First-principles data

O-Hf2 dangling bond near the amorphous-HfO2/monolayer-WSe2 heterointerface, 1.1 Å into the amorphous HfO2 from interface 1 by HISS (remark: one site in one model; shallow levels aren't counted; a metastable neutral radical may be missing) => equilibrium defect charge for any Fermi-level position within the band gap of monolayer WSe2 -1 e